{"formula": "diffusion of the pair of substitutional Si and a vacancy on Ta sites along the Σ7 (21-30) twin boundary in WC-type TaN", "xc": "RPBE", "remark": "not checked against measurements; not relaxed in its magnetic state", "E_segr vs the same defect in bulk TaN (<0 = bound) [eV]": -1.38}